Within ωB97M-V/SMD//B3LYP-D4, the fifth transition state in the aqueous cleavage of the Si-N bond of SiF3-NHSiH3 (a cluster model of silicon nitride) by HF2⁻ (6 further explicit waters, etchant at 1 mol/L, associative path; at this point: Si-N breaks and H transfer) is found to have a Si-N Wiberg bond order (bond to the leaving group) of 0.07, an intrinsic atomic orbital charge on the central Si of 2.02 e and an intrinsic atomic orbital charge on the leaving N of -1.00 e.
Within r²SCAN+rVV10, Cr adsorbed on free-standing monolayer 1T-HfS₂ (remark: not checked against measurements) is found to have a binding energy of the free neutral atom to the sheet (positive if bound) of 2.41 eV.
Within r²SCAN+rVV10//rev-vdW-DF2, the reaction Ta(CH3)3Cl2(g) + (CH3)2NNH2(g) → TaN(s) + HCN(g) + H2(g) + 4 CH3(g) + 2 HCl(g) (remark: this method missed its lab check, putting depositions too far uphill) is found to have an electronic reaction energy of 6.58 eV, a reaction free energy with each gas at 1 bar (200 °C) of 1.75 eV, a reaction free energy with each gas at 1 bar (300 °C) of 0.93 eV and a reaction free energy with each gas at 1 bar (400 °C) of 0.11 eV.
An O atom (bonded to 1 In and 3 Zn; 2.89 Å from the defect) at an O vacancy holding two H (charge +2; as one H on metal and a hydroxyl; the missing O was bonded to 2 In and 1 Zn; nearest metals Zn at 1.8 Å, In at 2.2 Å, In at 2.5 Å, In at 3.4 Å and In at 3.4 Å) in a-In-Zn-O (cation ratio In:Zn = 5:1) was studied in LAK on r²SCAN geometries (remark: such values missed their lab check; a learned potential made the glass; the sign means little, as η is near 1), where its quadrupole coupling C_Q of ¹⁷O equals -2.36 MHz.
An O atom (bonded to 3 Ga; 3.73 Å from the defect) at an O vacancy (charge +2; the missing O was bonded to 3 Ga; nearest metals Ga at 2.1 Å, Ga at 2.4 Å, Ga at 3.0 Å, Ga at 3.1 Å and Ga at 3.6 Å) in amorphous In-Ga oxide (In:Ga = 1:5) was studied in HSE06 on r²SCAN geometries (remark: such values missed their lab check; a learned potential made the glass; includes a lasting rearrangement of the glass), where its quadrupole coupling C_Q of ¹⁷O equals 5.16 MHz.
Within r²SCAN on HSE06 geometries, a Hf-for-Zr substitution next to a Si-for-Zr substitution in monoclinic ZrO₂ in P2₁/c (charge -1, spin 1/2, about C1 symmetry, nucleus: Hf with 7 O at 2.04 to 2.26 Å, part of the defect, 3.45 Å from the atom with the most spin) (remark: the isotropic part lacks core polarization) is found to have an isotropic ¹⁷⁷Hf hyperfine coupling a of 14.3 MHz and an axial ¹⁷⁷Hf hyperfine coupling b (A∥ = a + 2b) of 0.88 MHz.
An O atom (bonded to 1 In and 2 Ga; to 2 In and 2 Ga without the defect; 1.93 Å from the defect) at an O vacancy (charge +2; the missing O was bonded to 2 In and 1 Ga; nearest metals In at 2.0 Å, Ga at 2.1 Å, In at 2.7 Å, Zn at 3.1 Å and Ga at 3.1 Å) in amorphous multicomponent oxide with In, Ga and Zn cations in a mole ratio of 4:1:1 was studied in r²SCAN (remark: such values missed their lab check; a learned potential made the glass; the sign means little, as η is near 1), where its quadrupole coupling C_Q of ¹⁷O equals -3.93 MHz and its field-gradient asymmetry η equals 0.98.
Within r²SCAN, a Si-for-B substitution next to a Si-for-B substitution in c-BAs (q = 0) (remark: such values missed their lab check; one k-point can split like atoms by about 0.3 eV) is found to have an initial-state As 3d binding-energy shift from the perfect crystal (one atom 1.9 Å from the defect's centre) of -0.29 eV, an initial-state As 3d binding-energy shift from the perfect crystal (mean over 4 atoms 2.8 Å from the defect's centre) of 0.02 eV, an initial-state As 3d binding-energy shift from the perfect crystal (one atom 3.5 Å from the defect's centre) of 0.11 eV, an initial-state As 3d binding-energy shift from the perfect crystal (one atom 3.6 Å from the defect's centre, the 3rd highest in value of 3 sorts there) of -0.43 eV, an initial-state As 3d binding-energy shift from the perfect crystal (one atom 3.6 Å from the defect's centre, the 2nd highest in value of 3 sorts there) of -0.36 eV and an initial-state As 3d binding-energy shift from the perfect crystal (mean over 2 atoms 3.6 Å from the defect's centre, the highest in value of 3 sorts there) of 0.11 eV.
NiAl₃ in Pnma (Fe3C type, c < a < b setting, pulled along [010] with all other stress components zero) was studied in r²SCAN (remark: not checked against measurements; in r2SCAN an instability sets in before the peak), where its engineering tensile strain at the peak stress equals 13.5 %.
Within r²SCAN+rVV10, a C atom (bonded to 2 H, O and C) of intact adsorbed BuOH on clean (0001) surface of cobalt (at a coverage of 1.19/nm²) is found to have a shortest bond length C-H of 1.09 Å, a longest bond length C-H of 1.10 Å, a bond length C-O of 1.45 Å, a bond length C-C of 1.51 Å and a height above the adsorbate-free surface's top heavy atom of 3.2 Å.
Within HSE06 ΔSCF on r²SCAN geometries, a metal with a share of the trapped electrons at interstitial H (charge -1; with two electrons trapped on metals) in Ga₂O₃ (amorphous) (remark: not checked against measurements; a learned potential made the glass; some sites may ionize in a larger cell; most sites include a lasting rearrangement of the glass) is found to have a scatter (1σ) of the core-level Ga 2p binding-energy shift (over 60 sites where that is Ga) of 0.36 eV.
Within LC-ωPBE-D3(BJ)/SMD//B3LYP-D4, the reaction of the OH⁻ anion with ScF₂(H₂O)–OSc(OH)₂(H₂O) (model compound for Sc₂O₃) that cleaves the Sc–O linkage in water (3 additional explicit water molecules, 1 M etchant, hydrolysis) (remark: this method missed its lab check; the metal has fewer neighbors than in many solids, so may react far more easily than its film; the metal may hold too few waters; ωB97M-V's barriers on metals are below measured ones; forms with a further bridge, which can be much lower, were left out) is found to have a Gibbs energy barrier at 25 °C (largest rise from the reactants or any minimum reached first) of 37.7 kJ/mol and a log10 of the Eyring rate per bond in s⁻¹ (25 °C, 1 mol/L of etchant) of 6.2.
Within rev-vdW-DF2, *HCHO → *CH₂ + *O on CH₃*-precovered Ru(0001), 5.9 CH₃* nm⁻² (surface cell area 1.02 nm²) is found to have a C-O distance in the transition state (breaking bond) of 2.02 Å, a magnitude of the transition state's imaginary frequency (rigid slab) of 446 cm-1, a net Bader charge on the adsorbate in the transition state of -0.90 e and a zero-point correction to the forward barrier of -0.09 eV.
SiH₂I₂ adsorbed on the N(CH₃)₂-precovered, Si-terminated C54-TiSi₂(111) surface (3.7 N(CH₃)₂/nm²) (surface cell area 1.36 nm²) was studied in optB88-vdW//rev-vdW-DF2 (remark: the same calculation in rev-vdW-DF2 missed its lab check on clean surfaces; it may split as it lands; a pose with a barely broken bond is lower; an adsorbed state may be short-lived; it binds differently on the clean surface), where its change in adsorption energy from the clean surface (positive if weaker) equals -0.01 eV.
the wet-etch step in which HF in water breaks the Si-O bond of the SiO₂ cluster model Si(OH)₂F-OSi(OH)₃ (2 extra explicit H2O, [etchant] = 1 M, associative pathway) was studied in ωB97M-V/SMD//B3LYP-D4 (remark: this method missed its lab check), where its electronic energy of the reactant complex relative to the separated reactants equals -52.5 kJ/mol, its electronic energy of the first transition state relative to the separated reactants (Si-F forms and H transfer) equals -26.8 kJ/mol, its electronic energy of the first intermediate relative to the separated reactants (adduct) equals -51.9 kJ/mol, its electronic energy of the second transition state relative to the separated reactants (H transfer) equals -30.3 kJ/mol, its electronic energy of the second intermediate relative to the separated reactants (adduct) equals -38.1 kJ/mol and its electronic energy of the third transition state relative to the separated reactants (Si-O breaks) equals -33.5 kJ/mol.
a free-standing (111) film of 6 cation layers cut from polar orthorhombic (Pca21) Hf0.5Zr0.5O2 (polar axis c, Hf and Zr in alternate planes, 1×2 cell, with 2 × (OH⁻ added on the positive face and H⁺ added on the negative face), doped with 2 La for Hf and 1 O vacancy per 91 Å² cell, dopants in the middle layers) was studied in r²SCAN on r²SCAN+rVV10 geometries (remark: not checked against measurements), where its solution energy (taking up hexagonal La2O3 and giving off monoclinic HfO2) equals 0.773 eV per La.
A Zn atom (bonded to 4 O; 3.76 Å from the defect) at interstitial H (charge -1; as H on metal; nearest metals Zn at 1.8 Å, In at 2.0 Å, Zn at 2.0 Å, Ga at 3.1 Å and Zn at 3.6 Å) in amorphous In-Ga-Zn oxide (In:Ga:Zn = 1:3:2) was studied in r²SCAN (remark: such values missed their lab check; a learned potential made the glass; usually not the lowest form at this charge; includes a lasting rearrangement of the glass), where its quadrupole coupling C_Q of ⁶⁷Zn equals 14.2 MHz and its field-gradient asymmetry η equals 0.72.
Within HSE, interstitial O₂ in amorphous Ga-Zn-O (Ga:Zn = 5:1) (average over sites adjacent to voids) (remark: a learned potential made the glass; not checked against measurements, and a related check on crystals missed) is found to have an effective correlation energy U of 0.23 eV.
An O atom (bonded to 1 In and 2 Ga; 3.95 Å from the defect) at interstitial H (charge +1; as a hydroxyl; nearest metals Ga at 2.3 Å, Zn at 2.3 Å, Ga at 2.4 Å, Ga at 2.5 Å and In at 2.8 Å) in amorphous multicomponent oxide with In, Ga and Zn cations in a mole ratio of 1:4:1 was studied in r²SCAN (remark: such values missed their lab check; a learned potential made the glass), where its quadrupole coupling C_Q of ¹⁷O equals 5.30 MHz and its field-gradient asymmetry η equals 0.21.
Within DD-PBE0 on HSE06 geometries, a Sc-for-Hf substitution next to an O-site vacancy in ordered Hf₀.₅Zr₀.₅O₂ in Pc (polar orthorhombic phase, Hf and Zr in alternate (001) planes, charge +2, spin 1/2, on the O site with 2 Hf and 1 Zr at a mean 2.11 Å, about C1 symmetry, nucleus: Zr with 7 O at 2.09 to 2.22 Å, 2.17 Å from the atom with the most spin) is found to have a quadrupole coupling eQVzz/h of ⁹¹Zr of 13.7 MHz and a net spin on the atom (in its Voronoi cell) of -0.012 electrons.
A surface Ge atom (bonded to 3 Ge, and to N of the adsorbate; 0.4 Å below the adsorbate-free surface's top heavy atom) beside the adsorbed product of the step SiH2(NEt2)2 → SiH2(NEt2)* + NEt2* on bare Ge(100), with buckled dimers (p(2×2)) (coverage 0.78 per nm²) was studied in r²SCAN ΔSCF on r²SCAN+rVV10 geometries (remark: its lab check passed, but had no case like this; a 3p hole stands in for the 3d one; the product may have lower forms), where its core-level Ge 3d5/2 binding energy (from the vacuum level of the adsorbate-free surface, calibrated to one measured line) equals 34.11 eV, its core-level Ge 3d5/2 binding-energy shift (relative to the substrate's own line) equals 0.31 eV, its initial-state part of the Ge 3d5/2 shift (relative to the substrate's own line) equals 0.12 eV and its final-state (screening) part of the Ge 3d5/2 shift (relative to the substrate's own line) equals 0.19 eV.
Within LC-ωPBE, an As dangling bond (backed by two Ga and one As) near the interface of Al2O3 on As-terminated GaAs(001) (1.2 Å into the GaAs from interface 1, the upper As-terminated (001) face of GaAs against Al2O3, total charge 0, reaction: As• + HF → As-F + H) (remark: one path at one site in one model; the dangling bond's spin starts on another atom; an end point may not be fully relaxed; not checked against measurements) is found to have a reaction energy from separated reactants to separated products of 1.14 eV.
Within r²SCAN, Ti segregant at the Ta-terminated Ir(111)/WC-type TaN(0001) coincidence interface (site of lowest segregation energy, one solute atom per 1.02 nm², near-coincidence match of 16:13 surface cells, in-plane rotation 13.9°, misfit accommodated by straining TaN 2.7% and 2.7%) (remark: an idealized interface, with no sites tried inside the TaN) is found to have a shortest Ti-Ir distance from the solute of 2.69 Å, a Bader charge of the Ti solute of 1.61 e, a Hirshfeld magnetic moment of the Ti solute of 0.00 μB and a Voronoi volume of the Ti solute of 14.2 Å³.
wurtzite-structure ZnO with 25% of its cation sites occupied by Ca ((0001) film, biaxial strain ε = -1%, one Zn₃₆Ca₁₂O₄₈ quasirandom cell, lowest-lying unconstrained +P to −P path found, 48 f.u.) was studied in r²SCAN+rVV10 (remark: not checked against measurements), where its switching barrier equals 48.2 meV per formula unit.
Within r²SCAN+rVV10, the reaction H2(g) + C2H5* → H* + C2H6(g) (exchange with a surface group; the molecule's H atom bonds to the surface group's C atom, and the rest of the molecule stays on the surface) at a surface Ga atom on otherwise adsorbate-free GaN(101̄0) surface (H on an adjacent N, 1.32 nm² surface cell) (remark: not checked against measurements) is found to have an activation barrier (from the adsorbed state) of 1.15 eV, a transition-state energy (relative to the separated reactants) of 0.99 eV, a reverse barrier (from the adsorbed products) of 1.01 eV and an overall barrier (largest rise from any state to a later one, desorption included) of 1.15 eV.
Within LAK on r²SCAN geometries, SiGe (space group F-43m) doped with V to 1.5×10²¹ cm⁻³ (6.25% substitution of Ge) (ordered alloy, neutral dopants in a periodic supercell, undoped r2SCAN lattice parameters, without SOC) (remark: the same calculation in HSE06 missed its lab check) is found to have a calculated change in the band gap (undoped host with as many holes in jellium) of 0.030 eV, an optical effective mass (undoped host with as many holes in jellium) of 0.365 m_e and a unscreened plasma energy (undoped host with as many holes in jellium) of 2.35 eV.
SiH₄* dissociation into SiH₃* and H* on the Si-terminated (112) surface of tetragonal MoSi₂ with 9.7 preadsorbed F atoms per nm² (surface cell area 1.24 nm²) was studied in r²SCAN+rVV10//rev-vdW-DF2 (remark: not checked against measurements; the surface itself rearranges; may include a further rebuilding of the surface), where its reaction energy (each species adsorbed separately) equals -0.13 eV.
cubic ZnS (F-43m) with a 3.12% Cl fraction on the S sublattice (8.0×10²⁰ cm⁻³) (periodically doped with neutral impurities, r2SCAN cell parameters from before doping, excluding SOC) was studied in LAK on r²SCAN geometries (remark: not checked against measurements), where its shift of the valence band edge on doping (aligned at the host's cores) equals -0.060 eV, its spectral weight kept by the valence band edge equals 97 %, its share of the valence band edge on Cl equals 0.6 %, its shift of the conduction band edge on doping (aligned at the host's cores) equals -0.095 eV, its spectral weight kept by the conduction band edge equals 98 % and its share of the conduction band edge on Cl equals 1.9 %.
One H2O molecule in amorphous phase of Hf₂Si₂O₅N₂ (at the limiting aperture of a single model cell, centered 1.69 Å from the closest atom of the undeformed glass, with a nearest contact of 1.40 Å from diffusant H to network O) was studied in rev-vdW-DF2 on r²SCAN+rVV10 geometries (remark: not checked against measurements; a learned potential made the glass; bonds of the glass change; for the intact gas, which may also react with the glass; the gas reacts beyond the saddle; a lower path may be missing), where its barrier to permeation (highest point of the easiest path through the glass, relative to the free gas) equals 2.65 eV and its barrier to diffusion (highest point of the easiest path through the glass, relative to the lowest site) equals 4.28 eV.
Within harmonic transition-state theory on RPBE//rev-vdW-DF2, the reaction Rh(EtCp)(chd)* → Rh(EtCp)* + chd* on Rh(111) precovered with 10.2 H per nm² (1.57 nm² cell, chd: 1,3-cyclohexadiene) (remark: DFT didn't follow the whole path; may be too fast, as any rise to the separated fragments isn't counted) is found to have a log10 of the reaction probability per collision from the gas (300 °C, if the layer doesn't block it) of -42.7.
Within HSE, Pd on Si's site in β-Si3N4 in P63/m (charge -2, spin 1, about Cs symmetry, nucleus: N with 2 Si at 1.62 to 1.64 Å and 1 Pd at 2.03 Å, 2.03 Å from the atom with the most spin, mean of 2 alike) is found to have a net p spin on the atom (in its PAW sphere) of 0.058 electrons.
Within ωB97M-V/SMD//B3LYP-D4, the first transition state in the aqueous cleavage of the Si-C bond of Si(OH)F2-CH2SiH3 (a cluster model of SiC or SiCO) by F⁻ with NH4⁺ (3 further explicit waters, etchant at 1 mol/L, its parts already together, associative path; at this point: Si-F forms) is found to have a Si-C Wiberg bond order (bond to the leaving group) of 0.79, an intrinsic atomic orbital charge on the central Si of 1.93 e, an intrinsic atomic orbital charge on the leaving C of -1.14 e and a Si-F Wiberg bond order (forming bond) of 0.15.